Calculated properties

Crystal & Space group & Case & Functional & Remark & Result \\
\hline
8 O atoms/nm² at the interface between Os$_2$Al$_3$-type Ru$_2$Al$_3$(110) and Os$_2$Al$_3$-type Ru$_2$Al$_3$(110) & - & bottom-up layer sequence, 0° between close-packed rows & RPBE & the same calculation in r2SCAN missed its lab check; an idealized interface; a lower structure may exist & work of separation W$_{sep}$ at the weakest plane 2.00 J/m^2 \\
4H-silicon carbide & - & silicon-site platinum (Pt$_\text{Si}$), polytype 4H, Si h-site, defect charge -1, spin 2S = 3, no carrier-phonon scattering, N$_{def}$ = 1×10²⁰ cm⁻³ & HSE06 (partly with r2SCAN force constants) + T-matrix and Boltzmann transport & the same calculation in r2SCAN missed its lab check on dopants that give free carriers; the defect's scattering is probably a little low; leaves out scattering by the defect's spin or reorientation; from a small supercell, whose images affect the defect strongly & lattice thermal conductivity perpendicular to the c axis at 300 K 147 W/mK; c-axis lattice thermal conductivity κ$_L$ at 300 K 130 W/mK \\
Sn cluster with 5 atoms on Mo(110) & - & prior to any reaction with the substrate & r2SCAN+rVV10 & this method missed its lab check & energy of the heaped or upright form less the flat-lying form 1.27 eV \\
Ni2Si & Pnma & - & rev-vdW-DF2 & - & minimum Ni-Ni distance 2.567 Å; nearest Ni–Si separation 2.299 Å; minimum Si-Si distance 3.153 Å \\
amorphous In-Zn mixed oxide with a molar In-to-Zn ratio of 1:1 & - & O atom (bonded to 2 In and 2 Zn; 2.83 Å from the defect) at an O vacancy holding two H (charge 0; as two H on metals; the missing O was bonded to 2 In and 1 Zn; nearest metals Zn at 1.9 Å, In at 2.0 Å, In at 2.1 Å, In at 3.1 Å and In at 3.4 Å) & r²SCAN & not checked against measurements; a learned potential made the glass; includes a lasting rearrangement of the glass; with the core hole its sign may differ & initial-state ΔBE(O 1s) vs. the O mean in the defect-free film -0.40 eV; initial-state oxygen 1s core-electron binding energy minus that of the same atom without the defect 0.06 eV \\
monoclinic HfO2 & P21/c & Sn on Hf's site next to a vacancy of O, on the O site with 3 Hf neighbours at a mean 2.08 Å, net spin 0 μB at charge 0 and 1 μB at charge -1 & r²SCAN & such energies were too low in their lab check & vertical photoionisation energy for electron release from charge state -1 1.54 eV \\
isolated system of one neutral lanthanum atom and one neutral lutetium atom & - & most stable electronic state found & scalar-relativistic r2SCAN & - & highest occupied one-electron energy level at an internuclear separation of 0.9 Å -3.79 eV; highest occupied one-electron energy level at an internuclear separation of 1 Å -3.57 eV; highest occupied one-electron energy level at an internuclear separation of 1.1 Å -3.48 eV; highest occupied one-electron energy level at an internuclear separation of 1.2 Å -3.49 eV; highest occupied one-electron energy level at an internuclear separation of 1.3 Å -3.30 eV; highest occupied one-electron energy level at an internuclear separation of 1.4 Å -3.47 eV \\
N_Si + H near the Al$_2$O$_3$/Si(001) interface & - & 3.5 Å below the upper Al$_2$O$_3$/Si(001) interface (interface 1), in the Si & HSE & one site in one model; not checked against measurements & H binding energy at fixed charge state q = -1 (free-atom reference, positive = bound) 2.27 eV \\
gas-phase ion-pair formation e⁻ + HfEtCl2 → HfEtCl⁺ (rearranged) + Cl⁻ + e⁻ & - & - & B2GP-PLYP-D3(BJ)//ωB97X-D3(BJ) & not checked against measurements & 0 K thermochemical limit for the reaction 8.28 eV \\
the reaction Si3H8* → SiH3SiHSiH3* + H* on Si-terminated C49-TiSi2(021) (axes a < c < b) & - & - & harmonic transition-state theory on rev-vdW-DF2 & this method missed its lab check on barriers; further bonds break past the saddle & log10 of the reverse rate coefficient in s⁻¹ per surface site at 300 °C, for unit coverages of the reacting species 5.1; log10 of the reaction probability per gas-surface collision at 300 °C 0.0 \\
(111)-oriented palladium with a clean surface & - & etch step NF3(g) → F (on 3 Pd) + NF2 (on 1 Pd) (NF3 breaking its N-F bond), cell area 1.05 nm² & r2SCAN+rVV10 & not checked against measurements; r2SCAN+rVV10's magnetism here may be an artefact & adsorption energy of the reactant in the initial state, negative when bound -0.42 eV; energy of reaction, separated reactants to product -1.90 eV \\
a-InGaZnO (In:Ga:Zn = 1:4:1) & - & Ga atom (neighbours O at 1.84, 1.85, 1.98 and 2.28 Å; H at 1.60 Å; nearest metal Ga at 3.03 Å; 1.6 Å from the defect) at an O vacancy holding one H (charge +1; as H on metal; the missing O was bonded to 3 Ga; nearest metals Ga at 1.8 Å, Ga at 2.0 Å, Ga at 2.2 Å, Ga at 3.1 Å and Zn at 3.1 Å) & HSE06 ΔSCF on r2SCAN geometries & not checked against measurements; a learned potential made the glass; without the cell's charged background, about 0.2 eV higher per unit of positive charge & Ga 2p chemical shift in binding energy, referenced to the average of all Ga sites in the defect-free film 0.19 eV \\
low-density a-InGaZnO$_4$ model with ρ = 5.53 g·cm⁻³ & - & O atom (bonded to 2 Ga and 1 Zn at 1.83 to 2.02 Å), quenched, defect-free, sample ID 8 & r2SCAN with semicore states & such values missed their lab check; a learned potential made the glass & oxygen-17 quadrupolar coupling C_Q 4.67 MHz \\
gas-phase reaction Si(CH3)2(N(CH3)2)2 + Si(NH2)4 → Si(CH3)2(NH2)(N(CH3)2) + Si(NH2)3(N(CH3)2) & - & second reactant: a molecular model of an amino group; surface modeled: silicon nitride & PBE0-D3(BJ)//ωB97X-D3(BJ) & not checked against measurements; one step's saddle wasn't found in DFT & ΔH$_{TS}$ (298 K, singlet, step 1 of 2, vs. separated reactants) 114.6 kJ mol⁻¹ \\
the gas-phase ion-pair formation e⁻ + CuF(NH2) → CuF⁺ + NH2⁻ + e⁻ & - & - & ωB97M-V//ωB97X-D3(BJ) & not checked against measurements & 0 K thermochemical limit for the reaction 12.27 eV \\
zinc-blende gallium phosphide & - & gallium-site germanium (Ge$_\text{Ga}$), best-case growth conditions for incorporation, μ_Ge = -0.05 eV and μ_Ga = -1.05 eV with the elemental standard states as zero & r2SCAN with HSE06 band edges & not checked against measurements & formation energy (charge +1, Fermi level at VBM) -0.79 eV; formation energy (charge -1, Fermi level at VBM) 3.31 eV; ΔH$_f$ (E$_F$ = E$_{VBM}$ + E$_g$/2) 0.34 eV \\